First-principles data

Compound  Space group  Case  Theory  Remark  Reduction of the lattice thermal conductivity at 300 K [%]  Added thermal resistivity at 300 K [m K/kW]
zinc-blende GaSb  F-43m  Er on Ga's site, neutral, Er relaxed off the site, like an interstitial beside a vacancy, 1e20 defects/cm³  PBEsol (partly with r2SCAN force constants) + T-matrix and Boltzmann transport  the same calculation in r2SCAN missed its lab check; from a small supercell, whose images affect the defect strongly; the host's gap nearly or wholly closes in this functional  68  72
zinc-blende BP  F-43m  interstitial N, charge -1, no free-carrier scattering, 1e20 defects/cm³  r2SCAN + T-matrix and Boltzmann transport  this method missed its lab check on dopants that give free carriers; may not be converged in the phonon mesh; rough, as an atom is too loosely held to be harmonic  46  1.8
zincite (zinc oxide)  -  Br at the O position, charge +1, no free-carrier scattering, 1e20 defects/cm³, averaged over directions  HSE06 (partly with r2SCAN force constants) + T-matrix and Boltzmann transport  the same calculation in r2SCAN missed its lab check on dopants that give free carriers; the defect's scattering is probably a little low  38  11
α-gallium oxide  R-3c, No. 167  Fe at the Ga position, charge +2, 3 unpaired electrons, no free-carrier scattering, 1e20 defects/cm³, averaged over directions  r2SCAN + T-matrix and Boltzmann transport  this method missed its lab check on dopants that give free carriers; the defect's scattering is probably a little low; leaves out scattering by the defect's spin or reorientation  9.4  6.4